Calculated properties

formula & symmetry & method & result \\
\hline
cubic Rb2TaBr6 & Fm-3m & WC & density of states within about 0.2 eV of the Fermi level 0.889 states/eV per atom; shear modulus (Hill average) 8.20 GPa; Young's modulus (Hill average) 20.86 GPa; elastic constant C11 22.42 GPa; elastic constant C12 11.63 GPa; elastic constant C44 10.86 GPa \\
rhombohedral MnCr2SnSe6 & R3 & TM & density of states within about 0.2 eV of the Fermi level 0.262 states/eV per atom; spin polarisation near the Fermi level 39.75 %; largest spin moment on one atom 4.195 μB \\